Calculations on InBiS₂ [No. 166] ((0001) in-plane biaxial strain of +0.8%) with PBEsol yield a mean density of states in a window of roughly ±0.2 eV centred on EF of 0.142 states/eV per atom, a strain energy of 0.896 meV/atom and a direction-averaged in-plane stress σip (positive for tension) of 0.903 GPa.
Calculations on Ti₂Se₃ [No. 166] (uniaxial ε_[112̄0] = +2%, ε⊥ = 0) with r2SCAN+rVV10 yield a mean density of states in a window of roughly ±0.2 eV centred on EF of 0.732 states/eV per atom, a strain energy of 2.939 meV/atom and a σ (uniaxial, tension positive) of 2.428 GPa.
With PBEsol, we obtain for In₂Al₂NAs₃ [No. 38] (+4.5% shear, axes [100] and [001]) (remark: doubtful: the average over energy may be far from the value at the Fermi level itself, and can even change the other way) a mean density of states in a window of roughly ±0.2 eV centred on EF of 0.132 states/eV per atom.
Calculations on TaS₂ (tantalum(IV) sulfide) [No. 166] (at 4 gigapascals) with rev-vdW-DF2 yield a mean density of states in a window of roughly ±0.2 eV centred on EF of 0.472 states/eV per atom and a Fermi-surface average of vF of 5.536 10⁵ m/s.
With PBEsol, we obtain for fluorite-type neptunium dihydride ((001) in-plane biaxial strain of +1.6%) (remark: not the ground state) a mean density of states in a window of roughly ±0.2 eV centred on EF of 1.494 states/eV per atom, a Fermi-surface average of vF of 1.343 10⁵ m/s, a spin polarisation in the vicinity of the Fermi level of 75.22 %, a largest single-site spin moment (m_max) of 2.918 Bohr magnetons, a strain energy of 0.810 meV/atom and a direction-averaged in-plane stress σip (positive for tension) of 0.671 GPa.
With HSE06, we obtain for BaCuZnAl [No. 160] a mean density of states in a window of roughly ±0.2 eV centred on EF of 0.411 states/eV per atom and a Fermi-surface average of vF of 5.919 10⁵ m/s.
Calculations on SrPtCu₄ [No. 187] with vdW-DF-cx yield a mean density of states in a window of roughly ±0.2 eV centred on EF of 0.270 states/eV per atom.
With HSE06, we obtain for Sr2Ni2GeSi [P4mm] a mean density of states in a window of roughly ±0.2 eV centred on EF of 0.461 states/eV per atom.
Calculations on Fe₅Co₂Ni [No. 160] with HISS yield a mean density of states in a window of roughly ±0.2 eV centred on EF of 0.228 states/eV per atom, a spin polarisation in the vicinity of the Fermi level of -4.50 % and a largest single-site spin moment (m_max) of 3.337 Bohr magnetons.
With LDA, we obtain for Cu₅Hg [No. 65] a mean density of states in a window of roughly ±0.2 eV centred on EF of 0.284 states/eV per atom.
With PBEsol, we obtain for CaInVF6 [P312] (+1% uniaxial strain along [0001]) a mean density of states in a window of roughly ±0.2 eV centred on EF of 0.906 states/eV per atom, a spin polarisation in the vicinity of the Fermi level of 100 %, a largest single-site spin moment (m_max) of 1.854 Bohr magnetons, a strain energy of -0.065 meV/atom and a σ (uniaxial, tension positive) of 0.179 GPa.
With HSE06, we obtain for Mn₂Ni₂Au [No. 127] a mean density of states in a window of roughly ±0.2 eV centred on EF of 0.370 states/eV per atom, a spin polarisation in the vicinity of the Fermi level of -36.75 % and a largest single-site spin moment (m_max) of 3.965 Bohr magnetons.
With PBEsol, we obtain for Mn₂PtIn₃ [No. 123] a mean density of states in a window of roughly ±0.2 eV centred on EF of 0.608 states/eV per atom, a spin polarisation in the vicinity of the Fermi level of -0.68 % and a largest single-site spin moment (m_max) of 2.919 Bohr magnetons.
With OFR2, we obtain for Ni3Ag2In [C2] (at 5 GPa) a mean density of states in a window of roughly ±0.2 eV centred on EF of 0.800 states/eV per atom.
Calculations on Co3Si [P63/mmc] with WC yield a mean density of states in a window of roughly ±0.2 eV centred on EF of 1.099 states/eV per atom.
Calculations on TaRh2 [Immm] (on the lattice of TaPd2) with PBEsol yield a mean density of states in a window of roughly ±0.2 eV centred on EF of 1.118 states/eV per atom, a Fermi-surface average of vF of 3.057 10⁵ m/s, a VRH shear modulus G of 75.93 GPa, a Hill Young's modulus EH of 205.2 GPa, a νH of 0.351 and a polycrystalline longitudinal elastic wave velocity vl of 4.858 km s⁻¹.
With TPSS, we obtain for K2NiF4-type Sr₂VO₄ a mean density of states in a window of roughly ±0.2 eV centred on EF of 0.323 states/eV per atom, a spin polarisation in the vicinity of the Fermi level of 86.48 % and a largest single-site spin moment (m_max) of 0.856 Bohr magnetons.
With BEEF-vdW, we obtain for La₂Ag₃Pd [No. 25] (in the unit cell of La₂Ag₃Ni) a mean density of states in a window of roughly ±0.2 eV centred on EF of 0.806 states/eV per atom.
Calculations on D03 trimanganese silicide (+0.5% [111] uniaxial strain) with PBEsol (remark: doubtful) yield a mean density of states in a window of roughly ±0.2 eV centred on EF of 0.978 states/eV per atom, a Fermi-surface average of vF of 1.802 10⁵ m/s, a spin polarisation in the vicinity of the Fermi level of 74.15 %, a largest single-site spin moment (m_max) of 2.254 Bohr magnetons, a magneto-crystalline anisotropy energy per atom (positive values indicate an easy axis) of -0.002 meV/atom and a Ku of -0.023 MJ/m³. In experiments on unstrained Mn3Si (DO3, Fm-3m), the ordered moment is 1.72 μB (for Mn, B site).
With HSE06, we obtain for CaAg₆Sn₂ [No. 123] a mean density of states in a window of roughly ±0.2 eV centred on EF of 0.219 states/eV per atom.
Calculations on Nb2Ru5Co [Pmmm] with r2SCAN yield a mean density of states in a window of roughly ±0.2 eV centred on EF of 1.047 states/eV per atom.
With LDA, we obtain for VIr4Co3 [I4/mmm] a mean density of states in a window of roughly ±0.2 eV centred on EF of 1.194 states/eV per atom, a spin polarisation in the vicinity of the Fermi level of -2.00 % and a largest single-site spin moment (m_max) of 1.091 Bohr magnetons.
Calculations on Nb2NiBi [P21/m] (+0.5% biaxial strain in the (010) plane) with HSE06 yield a mean density of states in a window of roughly ±0.2 eV centred on EF of 0.530 states/eV per atom, a strain energy of 0.333 meV/atom and a direction-averaged in-plane stress σip (positive for tension) of 0.484 GPa.
Calculations on Au₂Ga [No. 225] with SCAN yield a mean density of states in a window of roughly ±0.2 eV centred on EF of 0.329 states/eV per atom and a Fermi-surface average of vF of 13.27 10⁵ m/s.
With PBEsol, we obtain for BeSe₂ [No. 12] (at 2 gigapascals) a mean density of states in a window of roughly ±0.2 eV centred on EF of 0.205 states/eV per atom, a Fermi-surface average of vF of 4.527 10⁵ m/s and an enthalpy relative to the Pnnm phase of 84.87 meV/atom.
Calculations on Sc₃AlO [No. 221] ((111) in-plane biaxial strain of -3%) with r2SCAN yield a mean density of states in a window of roughly ±0.2 eV centred on EF of 0.619 states/eV per atom, a strain energy of 23.63 meV/atom and a direction-averaged in-plane stress σip (positive for tension) of -7.716 GPa.
With r2SCAN, we obtain for MnCo₄Ga₃ [No. 47] ((100) in-plane biaxial strain of +2.4%) (remark: doubtful) a mean density of states in a window of roughly ±0.2 eV centred on EF of 0.420 states/eV per atom, a spin polarisation in the vicinity of the Fermi level of 35.78 % and a largest single-site spin moment (m_max) of 3.325 Bohr magnetons.
Calculations on TiS₂ (titanium(IV) sulfide) [No. 166] (at 1 gigapascals) with BEEF-vdW yield a mean density of states in a window of roughly ±0.2 eV centred on EF of 0.116 states/eV per atom.
Calculations on RuPd₃Ni₂Si₃ [No. 38] with HSE06 yield a mean density of states in a window of roughly ±0.2 eV centred on EF of 0.329 states/eV per atom, a VRH shear modulus G of 57.97 GPa, a Hill Young's modulus EH of 159.1 GPa, a νH of 0.372, a polycrystalline longitudinal elastic wave velocity vl of 5.651 km s⁻¹ and an isotropic aggregate VS of 2.549 km s⁻¹.
Calculations on Au₅Cu₄Bi [No. 156] with vdW-DF-C09 yield a mean density of states in a window of roughly ±0.2 eV centred on EF of 0.330 states/eV per atom.
With r2SCAN, we obtain for Zr₅Cd₂C₃ [No. 166] a mean density of states in a window of roughly ±0.2 eV centred on EF of 0.426 states/eV per atom, a VRH shear modulus G of 61.84 GPa, a Hill Young's modulus EH of 158.8 GPa, a C11 of 267.5 GPa, a C12 of 79.53 GPa and a C13 of 55.16 GPa.
Calculations on MoPtTe₄ [No. 187] with LAK yield a mean density of states in a window of roughly ±0.2 eV centred on EF of 0.426 states/eV per atom.